DFT results

Hg₂Cd₅S₆Se [Imm2, no. 44], -1% axial strain in the [100] direction by PET-OMat-S (machine-learned potential) (remark: without LO-TO splitting) → highest phonon wavenumber at q = 0 (without LO–TO splitting) 272 cm-1
NaSrBa₂ [Pmmm, no. 47] by DFT (LDA) (remark: without LO-TO splitting) → highest phonon wavenumber at q = 0 (without LO–TO splitting) 128 cm-1
GaVO4 [I-4], at 6 GPa by PET-MAD-S 1.6 (machine-learned potential) (remark: without LO-TO splitting) → highest phonon wavenumber at q = 0 (without LO–TO splitting) 908 cm-1
HfK₂H₆ [P6̄2m, no. 189], (0001) biaxial strain, ε_∥ = +1.5%, ε_⊥ = 0 by DFT-r2SCAN (remark: without LO-TO splitting) → highest phonon wavenumber at q = 0 (without LO–TO splitting) 1399 cm-1
Pd₂Co₂Sr₃BaN₂ [Fmmm, no. 69], biaxially strained by +1% in the (010) plane by PET-MAD-S 1.6 (machine-learned potential) (remark: without LO-TO splitting) → highest phonon wavenumber at q = 0 (without LO–TO splitting) 800 cm-1
Zn₄HfZr [F4̄3m, no. 216], using the ZrTiZn₄ cell parameters by DFT-r2SCAN (remark: without LO-TO splitting) → highest phonon wavenumber at q = 0 (without LO–TO splitting) 293 cm-1
Sn₄PtIr [P4/mmm, no. 123], biaxially strained by +1.6% in the (001) plane by PET-OMat-S (machine-learned potential) (remark: without LO-TO splitting) → highest phonon wavenumber at q = 0 (without LO–TO splitting) 166 cm-1
AlZn₂V [P4/mmm, no. 123], using the NbZn₂Al cell parameters by DFT-r2SCAN (remark: without LO-TO splitting) → highest phonon wavenumber at q = 0 (without LO–TO splitting) 291 cm-1